Computed values

PBEsol predicts that trigonal Au₂BiGaO₄ (P-3m1, No. 164) (remark: doubtful: the gap is so narrow that the bands may be inverted) has an electron effective mass m* of 0.45 m0.

PBEsol predicts that cubic Ir₃Pd (Pm-3m, No. 221) (using the Ni₃Pd cell parameters) has a computed band gap of 0.00 eV.

PET-OMat-S (machine-learned potential) gives tetragonal CeRhCd₂In₃ (P-4m2, No. 115) a lowest q = 0 optical phonon frequency ν_opt (minus sign if imaginary) of 58.80 cm⁻¹.

As measured, GaS (P63/mmc) has a C33 of 35.8 GPa (β, single crystal, Brillouin scattering) and a C44 of 13.3 GPa (β, neutron scattering). rev-vdW-DF2 gives hexagonal gallium(II) sulfide a second-order elastic constant C33 of 40.04 GPa, a second-order elastic constant C44 of 9.42 GPa and a Poisson's ratio νH in the Hill approximation of 0.246.